Calculations on CdO(100) contacted by NiTe2(0001) with r2SCAN+rVV10 with HSE06 band edges (remark: this method failed a lab check: a barrier's change between two metals on one substrate) yield a barrier height ΦBn of -0.183 eV and a barrier height ΦBp of 1.06 eV.